Formula  Space group  System  Method  Result  measured
Hf$_{5}$TaN$_{6}$  Amm2, #38  biaxially strained by -0.8% in the (001) plane  PBE  lattice parameter a 5.416 Å; cell length b 3.093 Å; unit-cell parameter c 16.29 Å; crystal density 14.09 g/cm^3; nearest-neighbor distance averaged over all atoms 2.237 Å; d$_{min}$(Hf–first shell) 2.242 Å  -
21R-SiC  R3m, #160  -  PBE  lattice parameter a 3.095 Å; unit-cell parameter c 53.14 Å; crystal density 3.172 g/cm^3; nearest-neighbor distance averaged over all atoms 1.895 Å; d$_{min}$(Si–first shell) 1.894 Å; maximum distance from Si to its first-shell neighbors 1.903 Å  a = 3.073, c = 52.78 Å (21R); SiC (moissanite, hexagonal, Z = 6, P63mc): density = 3.218 g/cm³